DFT results

Compound, Space group, System, Method, Result
ordered Ge0.5Sn0.5O2, "P21/m, No. 11", -, DFT-PBEsol, density 5.804 g/cm³; mean distance to the nearest neighbour 1.928 Å; lattice constant a 3.877 Å; lattice constant b 3.868 Å; lattice constant c 9.744 Å; β of the conventional cell 90.37 °
Li2NbBiO6, "R-3, No. 148", 1/1 superlattice, DFT-PBE, density 5.907 g/cm³; mean distance to the nearest neighbour 1.986 Å; lattice constant a 5.266 Å; lattice constant c 14.46 Å; mean distance from Nb to its 6 nearest neighbours 1.995 Å; mean distance from Bi to its 6 nearest neighbours 2.135 Å
Fe2MnCoPd2Ni2, "Pmmm, No. 47", 2/2 superlattice, DFT-PBEsol, density 9.621 g/cm³; mean distance to the nearest neighbour 2.550 Å; lattice constant a 3.595 Å; lattice constant b 3.627 Å; lattice constant c 14.71 Å; mean distance from Co to its 12 nearest neighbours 2.559 Å
Hf2PtAl, "Pmmm, No. 47", -, DFT-r2SCAN, density 13.33 g/cm³; mean distance to the nearest neighbour 2.878 Å; lattice constant a 3.137 Å; lattice constant b 3.959 Å; lattice constant c 5.810 Å; mean distance from Al to its 12 nearest neighbours 2.958 Å
ordered Al0.5Ga0.5P, "P3m1, No. 156", 3/3 superlattice, DFT-PBE, density 3.157 g/cm³; mean distance to the nearest neighbour 2.381 Å; lattice constant a 3.883 Å; lattice constant c 19.17 Å; mean distance from Al to its 4 nearest neighbours 2.383 Å; mean distance from Ga to its 4 nearest neighbours 2.385 Å
ThBi3, Pm-3m, -, DFT-r2SCAN, density 11.73 g/cm³; mean distance to the nearest neighbour 3.503 Å; lattice constant a 4.954 Å; mean distance from Bi to its 12 nearest neighbours 3.503 Å
SnGeSeS, "Pm, No. 6", 2/2 superlattice, rev-vdW-DF2, density 5.191 g/cm³; mean distance to the nearest neighbour 2.592 Å; lattice constant a 4.428 Å; lattice constant b 3.935 Å; lattice constant c 11.10 Å; β of the conventional cell 90.17 °
Co2AgCuSn4, "P2/m, No. 10", -, DFT-PBEsol, density 8.705 g/cm³; mean distance to the nearest neighbour 2.560 Å; lattice constant a 5.195 Å; lattice constant b 4.017 Å; lattice constant c 6.984 Å; β of the conventional cell 90.06 °